Computed values

With HSE06, we obtain for CaNbAsSe (space group P6₃mc) a volume of 21.0 Å³/atom.
Calculations on Ge₂TeSe (space group P6₃mc) (temperature: 600, bands: hse06, carriers: holes, doping: 19) with strained cells' levels (r2SCAN, without spin-orbit coupling) yield a holes' deformation potential of 4.6 eV.
With r²SCAN, we obtain for CsLaO₂ (space group P6₃/mmc) an electronic permittivity of 3.85, a lowest optical vibration of 33 cm⁻¹ and a top vibration frequency of 449 cm⁻¹.
Calculations on ThPtIn (space group P-62m) with PBEsol yield a phonon-limited resistivity at 300 K along the best direction of 31.47 μΩ cm, a ratio of the highest to the lowest resistivity by direction of 1.92, a phonon-limited resistivity at 77 K by Ziman's formula of 10.02 μΩ cm, a rise of the phonon-limited resistivity with temperature at 300 K of 0.34 % per K, a Drude lifetime of the electrons at 300 K of 13.6 fs and a plasma energy in PBEsol of 2.80 eV.
With HSE06, we obtain for SnI₂Cl₆ (space group I4/m) a calculated band gap of 1.66 eV.
With G₀W₀@r2SCAN, before the exciton, we obtain for NaBC₄O₈ (space group I-42m) a calculated band gap by G0W0, before the exciton of 7.63 eV.
With PBEsol, we obtain for CrIrPtBe (space group P4mm) a largest atomic moment of 1.64 μB, a magnetisation of 0.00 T, a size of the spin polarisation at Fermi level of 0.0 % and a lead of parallel spins over the best other order of -80 meV per magnetic atom.
With r²SCAN, we obtain for NaOCN (space group Pnma) a net moment of 0.00 μB/atom.
With r²SCAN, we obtain for ScMgH₄ (space group R-3m) a spin polarisation of the current, negative for the minority spin of 0.0 %.
With a thermal average over PBEsol's bands (fitted to HSE06's, with spin-orbit coupling), we obtain for Ra₂AgBi (space group Fm-3m) (carriers: holes) a holes' conductivity mass on HSE06's bands of 0.273 mₑ.
Calculations on AgI (space group P6₃/mmc) with r2SCAN+D4 yield a density of 6.19 g/cm³ and an energy above competing phases of 60 meV/atom. Measurements on AgI (iodargyrite, P63mc) find a density of 5.683 g/cm³ (X-ray).
Calculations on MgZn(SeCN)₄ (space group R3) with r2SCAN, of the electrons alone, at long wavelengths yield a refractive index of 1.800 and a birefringence of 0.294.
With r²SCAN, we obtain for Cs2MoO4 (space group Cm) a net moment of 0.00 μB/atom.
Calculations on BiSc2O2 (space group I4/mmm) with r2SCAN+rVV10 yield an energy of formation of -2.83 eV/atom.
With GLLB-SC, we obtain for Ge(NH₂)₂ (space group Cmc2₁) a calculated excess of the least direct gap over the band gap in GLLB-SC of 0.13 eV.
With PBEsol, we obtain for TlSb (space group Fm-3m) a density of 9.35 g/cm³ and a states at Fermi level of 0.63 per eV per atom.